Computed values

DD-PBE0 on HSE06 geometries run on InGaZnO4 [P2/m], Li on Zn's site next to W on In's site, Ga and Zn ordered in rows, charge 0, spin 1, on the In site with 6 O at a mean 2.19 Å, about C1 symmetry, nucleus: In with 6 O at 2.14 to 2.23 Å, 3.33 Å from the atom with the most spin, mean of 2 alike (remark: sensitive to the k-mesh) finished: CQ(¹¹⁵In) = 155 MHz, Voronoi spin population of the atom = 0.017 electrons
HSE06 on r²SCAN geometries run on amorphous In-Zn oxide (In:Zn = 1:5), H atom (neighbours Zn at 1.69 Å (which has 3 O), Zn at 1.74 Å (3 O), Zn at 1.75 Å (3 O); nearest O at 2.36 and 2.52 Å) at an O vacancy with one H 3.3 Å away (charge 0; as H on metal; the missing O was bonded to 4 Zn; the metals nearest to the vacant site are In at 1.8 Å, Zn at 2.0 Å, Zn at 2.1 Å, In at 2.5 Å and Zn at 3.4 Å) (remark: a learned potential made the glass; it may ionize in a larger cell; this form is never the stable one in HSE06) finished: integrated s spin density within the atom's PAW sphere = 0.001 electrons